DFT results

compound & symmetry & case & theory & remark & result \\
\hline
NiSi2Ti & Pmmn & (100) slab, d_slab = 7.7 Å & DFT-PBE & - & work function 4.72 eV \\
Li2AgSn2 & I41/amd & (001) surface, 19.8 Å film & DFT-PBEsol & - & mean NN distance 2.722 angstrom; film thickness measured between the outermost atomic centers 17.99 angstrom; minimum interatomic distance 2.676 angstrom \\
GaInN3Sc & Cm & - & MACE-MPA-0 (machine-learned potential) & - & bulk modulus K 119 GPa \\
rock-salt rubidium bromide & Fm-3m & (001) slab, d_slab = 10.2 Å & DFT-PBE & - & electron affinity 1.62 eV \\
MgInPt2Zn2 & Imm2 & - & DFT-PBE & doubtful: it includes the strain energy of another functional's geometry & energy relative to the composition-weighted average of MgPtZn and InPtZn in their Imma forms -31.17 meV/atom \\
Mg3SSeTe & P3m1 & Al incorporated on the Mg sublattice (next to 1 S and 3 Se), 1 of 12 replaced & DFT-PBEsol & - & lattice parameter a 4.247 angstrom; cell parameter along the c axis 10.37 angstrom; mean dopant–neighbour distance over the 4 closest atoms 2.430 angstrom; ΔV/V (per-atom volumes) -0.328 % \\
delta-hafnium mononitride & - & (001) slab, d_slab = 11.3 Å & DFT-r2SCAN & doubtful: it includes the strain energy of another functional's geometry & surface energy γ 1.70 J/m² \\
Al2NP & R3m & (11-20) slab, d_slab = 6.9 Å & DFT-r2SCAN & - & calculated lowest direct band-gap energy E_dir 1.800 eV \\
Al3AsPSb & Cm & Te incorporated on the Sb sublattice, 1 of 6 replaced & DFT-PBEsol & doubtful & energy of substitution 0.06 eV \\
Ga3PAsSb & P3m1 & (11-20) surface, 6.0 Å film & DFT (LDA) & - & electron affinity 5.09 eV \\
PtNiSe2 & R3m & - & PBE+D3(BJ) & - & mean atomic volume 17.7 A^3/atom \\
Ga6NP5 & Cm & Cd incorporated on the Ga sublattice (site 2 of 4), 1 of 18 replaced & DFT-PBEsol & - & lattice parameter a 6.467 angstrom; unit cell dimension b 11.15 angstrom; cell parameter along the c axis 6.569 angstrom; d_avg (doped site to nearest atom) 2.309 angstrom; ΔV/V (per-atom volumes) 1.056 % \\